DFT results

r2SCAN+rVV10 predicts that the etch step *Zn + *OH + HF(g) + NH3(g) → *Zn-F + H2O(g) + NH3(g) (HF turning OH into H2O, with NH3 as the proton's relay, with its F going to Zn) on amorphous InGaZnO4 (6.9 OH/nm²) (A = 1.16 nm² per surface cell) (remark: one patch of a glass that a learned potential made; the surface is metastable, as it has a lower form) has a length of the new Zn-F bond in the product of 1.94 Å.
r2SCAN+rVV10 gives the etch step *ZnF + *O + HF(g) + H2O(g) → *ZnF-F + *O-H + H2O(g), where F is shared with Zn and Zn (HF splitting its H-F bond over ZnF and O, with H2O as the proton's relay) on fluorinated wz-ZnO(0001), 5.6 bridging F/nm² (initial O–Zn bond lengths of 1.94, 2.01, 2.04 and 2.05 Å for one O at the site, 1.08 nm² cell) (remark: the polar slab has an unscreened field) a length of the new Zn-F bond in the product of 2.11 Å and a length of the new O-H bond in the product of 0.97 Å.